Calculated properties

DFT (r2SCAN) run on monoclinic In6Al (space group C2/m, monoclinic), (100) face, 5.8 Å thick layer finished: surface energy per unit area = 0.35 J/m^2